Simulation summary

[rev-vdW-DF2] CH3 adsorbed on Ni(111) (remark: this method missed its lab check on binding energies): free energy of adsorption with harmonic vibrational contributions at 200 °C and 10 Pa = -0.96 eV, free energy of adsorption with harmonic vibrational contributions at 300 °C and 10 Pa = -0.72 eV, free energy of adsorption with harmonic vibrational contributions at 400 °C and 10 Pa = -0.48 eV
[PBE0-D3(BJ)//ωB97X-D3(BJ)] gaseous AlBr3(PMe3), name: tribromo(trimethylphosphine)aluminium (remark: not checked against measurements): vertical IP = 9.24 eV, AIE = 8.83 eV, adiabatic electron affinity = 0.28 eV, anion VDE = 1.75 eV
[rev-vdW-DF2//r2SCAN+rVV10] bare α-Al2O3(0001), reaction Al* + 3 HCOOH(g) → Al vacancy holding 3 H + Al(HCOO)3(g) at a top Al atom (originally bonded to 3 O), 1.37 nm² cell (remark: r2SCAN+rVV10 missed its lab check on which materials etch): total reaction energy per atom removed = -1.89 eV
[transition-state theory on rev-vdW-DF2 with r2SCAN+rVV10's prefactor] a single Ni adatom on monolayer MoS2 (remark: the same calculation in r2SCAN+rVV10 missed its lab check on barriers): rate constant k_hop(25 °C) per path, easiest direction = 0.054 s⁻¹, rate constant k_hop(100 °C) per path, easiest direction = 35 s⁻¹, rate constant k_hop(250 °C) per path, easiest direction = 56000 s⁻¹, rate constant k_hop(400 °C) per path, easiest direction = 3.4e+06 s⁻¹
[r2SCAN+rVV10] clean Mo(110), reaction [C2H5S]* + MoCl5 → Cl* + [C2H5S]MoCl4 at a full inhibitor layer of ethanethiol (bound by EtSH → C2H5S* + ½ H2; 5.9 per nm²), 1.54 nm² cell (remark: not checked against measurements; from a constrained structure, not a true saddle; the products lie above the transition state; the top may be a constrained point on the way into the layer): transition-state level, with the zero of energy at the separated reactants = -0.97 eV
[RPBE + transition-state theory with r2SCAN vibrations] Zr4Al3 (P6/mmm), stoichiometric crystal (remark: the same calculation in r2SCAN missed its lab check on diffusion in compounds; leaves out a mechanism that could be faster; a lower path may exist): Arrhenius activation energy of the c-axis mass-transport diffusion coefficient of Zr (not the tracer coefficient) at 300 °C = 2.29 eV, log10 of the mass-transport (non-tracer) diffusion coefficient of Zr along the c axis in cm²/s at 100 °C = -32.7, log10 of the mass-transport (non-tracer) diffusion coefficient of Zr along the c axis in cm²/s at 300 °C = -21.9, log10 of the mass-transport (non-tracer) diffusion coefficient of Zr along the c axis in cm²/s at 400 °C = -18.9
[HSE06-D3(BJ)//r2SCAN+rVV10] Si(001)-(2×1) with all other surface sites capped by H, reaction Cl* + H* → HCl(g) (recombinative desorption) at the two atoms of one dimer (Ge-Cl and Ge-H), 2.36 nm² cell (remark: not checked against measurements): reaction energy with products at infinite separation = 2.19 eV, reaction energy ΔE before by-product desorption, products adsorbed = 1.85 eV, E_des of the gaseous product = 0.34 eV
[HSE06 on r2SCAN geometries] a-InGaZnO (In:Ga:Zn = 2:3:1), O atom (bonded to 3 Ga; 2.87 Å from the defect) at an O vacancy (charge +2; the missing O was bonded to 1 In, 2 Ga and 1 Zn; nearest metals Ga at 1.9 Å, Ga at 2.2 Å, Zn at 2.3 Å, In at 2.7 Å and Ga at 3.0 Å) (remark: such values missed their lab check; a learned potential made the glass): C_Q(¹⁷O) = 5.75 MHz